DFT results

fluorine substituting for oxygen in amorphous indium gallium zinc oxide (In:Ga:Zn = 1:4:1), average over sites by HISS (remark: a learned potential made the glass; not checked against measurements) => reaction energy for filling the oxygen vacancy with ½F2 (charge state 0 → +1, Fermi level at the CBM, negative if favorable) -4.24 eV, reaction energy for filling the oxygen vacancy with ½F2 (charge state +2 → +1, Fermi level at the CBM, negative if favorable) -5.50 eV
polar dissociation of an isolated PtF5 molecule to PtF4⁺ and F⁻ by electron impact by ωB97M-V//ωB97X-D3(BJ) (remark: not checked against measurements) => thermodynamic threshold (T = 0 K) 10.71 eV
SiC (space group F-43m, cubic), As substituting for C at the (110) antiphase boundary, translated along the interface relative to the ideal geometry, total charge +1 by HSE06 on r2SCAN geometries (remark: not checked against measurements; the reference site may not be converged) => ΔE_seg (site adjacent to the fault plane, nearest position, negative = segregation favored) -1.458 eV
diamond cubic Si (space group Fd-3m), Te on Si's site, net spin 1 μB at charge +1 and 0 μB at charge 0 by HSE06 hybrid DFT (remark: such energies were too low in their lab check) => vertical luminescence energy for conduction-band electron capture, initial defect charge +1 0.12 eV, vertical optical transition energy for electron ionization at q = 0 0.15 eV, E_em^vert (h⁺ capture, initial q = 0) 0.99 eV, vertical absorption energy for exciting a valence band electron to the defect at charge +1 1.02 eV
aqueous cleavage of the Si-O bond of SiF3-OAs(OH)2 (a cluster model of arsenic-doped oxide) by water (helped by H3PO4), 3 additional explicit H₂O, etchant at 1 mol L⁻¹, associative reaction path by ωB97M-V/C-PCM//B3LYP-D4 (remark: this method missed its lab check) => overall free-energy barrier ΔG‡ (25 °C, largest climb from the reactants or any earlier minimum) 49.3 kJ/mol, log10 k (Eyring, per bond, k in s⁻¹, 25 °C, 1 M etchant) 4.2
first intermediate in the aqueous cleavage of the Ge-O bond of Ge(OH)3-OGeH3 (a cluster model of GeO2) by F⁻, 3 further explicit waters, etchant at 1 mol/L, associative path; at this point: adduct by B3LYP-D4/C-PCM => length of the Ge–O bond to the leaving group 1.856 Å, internuclear separation R(Ge–F) of the new bond 1.890 Å, entering group–reaction centre–leaving group bond angle 178 °
NbAs (space group I4_1md, tetragonal), free-standing (100) slab, 0.69 nm thick,, 4-atomic-layer slab, ordered H adsorption on the top side at a coverage of 2.4 × 10¹⁴ atoms/cm², conduction along [001] at 300 K by PBEsol + non-self-consistent spin-orbit coupling on rescaled r2SCAN geometries (remark: not checked against measurements; a slightly lower magnetic state may exist; for the clean film: a slightly lower magnetic state may exist) => ballistic conductance relative to the clean film along the same crystal direction 1.19
an O vacancy with added H near the interface of amorphous Al2O3 on amorphous In3GaZn2O8, 1.3 Å into the amorphous Al2O3 from interface 1 by r2SCAN meta-GGA (remark: one site in one model; the passivant doesn't stay bonded at the defect; its depth differs with its charge; this method missed its lab check) => length of the O-H bond, charge +3 0.967 Å, harmonic O-H stretch wavenumber, charge state +3 3750 1/cm, anharmonic O-H stretch LVM frequency, charge state +3 3581 1/cm, harmonic vibrational frequency of the O-D stretch, charge +3 2730 1/cm, anharmonic O-D stretching frequency, charge state +3 2640 1/cm
the aqueous reaction Si(OH)2(CH3)(OSiH3) + H3PO4 → Si(OH)2(CH3)(OP(O)(OH)2) + SiH3(OH), undissociated molecules at 1 mol/L in pure water, no explicit solvent by LC-ωPBE-D3(BJ)/SMD//B3LYP-D4 (remark: checked against only a few measurements) => reaction Gibbs energy Δ_rG at 25 °C 4.6 kJ/mol
YRe4Si2 (space group P4_2/mnm, tetragonal), r2SCAN-relaxed structure by r2SCAN + SOC => average Fermi velocity 4.15 ×10⁵ m/s
oxygen vacancy (V_O) close to the interface between amorphous ZrO2 and amorphous Al2O3, 1.8 Å into the amorphous ZrO2 from interface 1, total charge +1, reaction: H in the O vacancy → the vacancy + H on a nearby anion by HSE06 + transition-state theory with a kT/h prefactor (remark: one path at one site in one model; an end point may not be fully relaxed; the path dips below its start; not checked against measurements) => lg(k_f/s⁻¹), ZPE-corrected, at 125 °C -26.9, lg(k_f/s⁻¹), ZPE-corrected, at 400 °C -10.4
gas-phase ion-pair formation e⁻ + Et2S2 → CH3CH2SSCH2CH2⁺ (rearranged) + H⁻ + e⁻, parent molecule: diethyl disulfide by B2GP-PLYP-D3(BJ)//ωB97X-D3(BJ) (remark: not checked against measurements) => thermodynamic threshold (T = 0 K) 9.85 eV